baddeleyite-type hafnium dioxide, Te atom occupying an O lattice site, 3-coordinate O site, mean O–Hf bond length 2.08 Å, spin-only moments 1 μB (charge +1) and 0 μB (charge 0) / r2SCAN meta-GGA (remark: it has rearranged away from the named sites; one charge is never the lowest (negative U); such energies were too low in their lab check) / vertical optical emission energy, conduction band to defect, charge +1 before capture: 1.55 eV / vertical photoionisation energy for electron release from charge state 0: 3.48 eV
diamond cubic silicon, Pt at a substitutional site next to Ga at a substitutional site, spin state with total moment 1 μB for defect charge 0 and 0 μB for defect charge -1 / HISS (remark: the spin is unsure; such values missed their lab check) / vertical optical emission energy, conduction band to defect, charge 0 before capture: 0.31 eV / vertical photoionisation energy for electron release from charge state -1: 0.71 eV / vertical luminescence energy for valence-band hole capture, initial defect charge -1: 0.71 eV / E_abs for hole photoemission to the valence band from q = 0 (vertical): 1.11 eV
m-zirconium oxide, S atom occupying an O lattice site, 3-coordinate O site, mean O–Zr bond length 2.09 Å, spin-only moments 0 μB (charge +4) and 1 μB (charge +3) / DD-r2SCAN (remark: it has rearranged away from the named sites; one charge is never the lowest (negative U); a lower electronic state was found; such values missed their lab check) / vertical optical emission energy, conduction band to defect, charge +4 before capture: 1.60 eV
α-quartz SiO2 [P3221], As on O's site, net spin 1 μB at charge 0 and 0 μB at charge -1 / HISS (remark: a lower state was found; such values missed their lab check) / vertical optical emission energy, conduction band to defect, charge 0 before capture: 2.06 eV / vertical photoionisation energy for electron release from charge state -1: 4.04 eV / vertical luminescence energy for valence-band hole capture, initial defect charge -1: 4.93 eV / E_abs for hole photoemission to the valence band from q = 0 (vertical): 6.92 eV
4H-silicon carbide, Si vacancy, at the k site of the Si sublattice, magnetization 3 μB (charge state -1) and 2 μB (charge state -2), metastable geometry in charge state -1 / DD-r2SCAN (remark: such values missed their lab check) / vertical optical emission energy, conduction band to defect, charge -1 before capture: 0.59 eV / vertical photoionisation energy for electron release from charge state -2: 1.30 eV / vertical luminescence energy for valence-band hole capture, initial defect charge -2: 2.20 eV / E_abs for hole photoemission to the valence band from q = -1 (vertical): 2.91 eV
β-gallia, Cu atom occupying a Ga lattice site, 6-coordinate Ga site, mean Ga–O bond length 2.00 Å, spin-only moments 3 μB (charge +1) and 2 μB (charge 0) / HSE06 hybrid DFT (remark: such energies were too low in their lab check) / vertical optical emission energy, conduction band to defect, charge +1 before capture: 2.63 eV
β-silicon nitride [P63/m], silicon–nitrogen divacancy, 3-coordinate N site, mean N–Si bond length 1.73 Å, spin-only moments 3 μB (charge +2) and 2 μB (charge +1) / HISS (remark: the same atoms are lower as another defect; the spin is unsure; such values missed their lab check) / vertical optical emission energy, conduction band to defect, charge +2 before capture: 4.76 eV / vertical photoionisation energy for electron release from charge state +1: 6.62 eV / E_abs for hole photoemission to the valence band from q = +2 (vertical): 1.86 eV
wurtzite gallium(III) nitride [P63mc], Ga-on-N antisite, spin state with total moment 3 μB for defect charge +1 and 2 μB for defect charge 0 / r2SCAN meta-GGA (remark: such energies were too low in their lab check) / vertical optical emission energy, conduction band to defect, charge +1 before capture: 0.26 eV / vertical photoionisation energy for electron release from charge state 0: 1.31 eV / vertical luminescence energy for valence-band hole capture, initial defect charge 0: 1.06 eV / E_abs for hole photoemission to the valence band from q = +1 (vertical): 2.11 eV
alpha-aluminium oxide [R-3c], Hf atom occupying an Al lattice site, spin state with total moment 0 μB for defect charge +1 and 1 μB for defect charge 0 / r2SCAN meta-GGA (remark: such energies were too low in their lab check) / vertical optical emission energy, conduction band to defect, charge +1 before capture: 0.13 eV / vertical photoionisation energy for electron release from charge state 0: 2.31 eV / vertical luminescence energy for valence-band hole capture, initial defect charge 0: 4.84 eV / E_abs for hole photoemission to the valence band from q = +1 (vertical): 7.02 eV